DFT results

At the HSE06 ΔSCF on r²SCAN+rVV10 geometries level, a surface Hf atom (bonded to 5 O and F, and to O of the adsorbate; 3.9 Å below the adsorbate-free surface's top heavy atom; one of 2 alike) beside adsorbed atomic O on amorphous HfO2 with 6.7 F atoms/nm² (θ = 0.84 nm⁻²) (remark: its lab check passed, but had no case like this; one small patch, and a learned potential made the glass; the surface is metastable, as it has a lower form; a bond of the surface opens; less sure for a transition metal in a compound) shows an E_B(Hf 4f7/2) − E_B(substrate Hf 4f7/2) of 0.51 eV.